Computed values

DFT (r2SCAN) run on Zr2Mo4Zn3C3 (C2/c) finished: ΔE_f = -0.37 eV/atom
DFT (r2SCAN) run on Y2ZnIn2 (Amm2) finished: ΔE_f = -0.55 eV/atom
r2SCAN+U+rVV10 run on RbMgFe2Br8 (P1) finished: ΔE_f = -1.15 eV/atom
DFT (r2SCAN) run on CaAuZn2Al (Imm2) finished: ΔE_f = -0.46 eV/atom
DFT (r2SCAN) run on Y6SiAs2Se3 (C2/m) finished: ΔE_f = -1.85 eV/atom
r2SCAN+rVV10 run on Tl2Cu2SnBr6 (C2/m) finished: ΔE_f = -0.64 eV/atom
DFT (r2SCAN) run on Y2PdSn3 (Cm) finished: ΔE_f = -0.73 eV/atom
DFT (r2SCAN) run on BaAg3Ge (I4mm) finished: ΔE_f = -0.26 eV/atom